Computed values

We ran optB88-vdW//r²SCAN+rVV10 on the reaction MoCl5 → MoCl4* + Cl* at a full inhibitor layer of (dimethylamino)trimethylsilane (bound by SiMe3(NMe2) → SiC5H14N* + ½ H2; 1.9 per nm²), less one molecule per cell, on clean (0001) surface of ruthenium (slab cell with a surface area of 1.57 nm²) (remark: not checked against measurements; its electronic state is in doubt) and found that its transition-state energy (relative to the separated reactants) is -4.94 eV, its activation barrier (from the adsorbed state) is 0.43 eV and its shift of the transition-state energy by the inhibitor (inhibited less uninhibited surface, each at its best site) is 0.02 eV.
When the reaction O-H* + MoCl5 → O-MoCl4* + HCl at a full inhibitor layer of 2,2,6,6-tetramethyl-3,5-heptanedione (enol) (bound by Hthd + OH* → C11H19O2* + H2O; 1.4 per nm²), less one molecule per cell, on amorphous SiO₂ with 4.1 OH/nm² (slab cell with a surface area of 1.45 nm²) is calculated with HSE06-D3(BJ)//r²SCAN+rVV10 (remark: not checked against measurements; from a constrained structure, not a true saddle; one patch of a glass that a learned potential made; the products lie above the transition state; the slab has a lower form), the transition-state energy (relative to the separated reactants) is -0.74 eV and the shift of the transition-state energy by the inhibitor (inhibited less uninhibited surface, each at its best site) is -0.24 eV.
When the reaction [C4H12NSi]* + MoCp2H2 → H* + [C4H12NSi]MoH(C5H5)2* (MoCp2H2 = bis(cyclopentadienyl)dihydridomolybdenum) at a full inhibitor layer of bis(dimethylamino)dimethylsilane (bound by SiMe2(NMe2)2 → SiC4H12N* + C2H6N*; 1.3 per nm²) on clean (110) surface of tungsten (slab cell with a surface area of 1.48 nm²) is calculated with r²SCAN+rVV10 (remark: not checked against measurements; from a constrained structure, not a true saddle), the transition-state energy (relative to the separated reactants) is 1.86 eV and the activation barrier (from the adsorbed state) is 2.55 eV.
When the reaction MoCl5 → MoCl4* + Cl* at a full inhibitor layer of trichloro(propyl)silane (bound by Si(nPr)Cl3 + H* → SiC3H7Cl2* + HCl; 2.7 per nm²) on amorphous Al₂O₃ with 7.2 OH/nm² (slab cell with a surface area of 1.11 nm²) is calculated with r²SCAN+rVV10 (remark: not checked against measurements; from a constrained structure, not a true saddle; one patch of a glass that a learned potential made; the slab has a lower form), the transition-state energy (relative to the separated reactants) is 0.67 eV, the activation barrier (from the adsorbed state) is 1.50 eV and the shift of the transition-state energy by the inhibitor (inhibited less uninhibited surface, each at its best site) is 2.43 eV.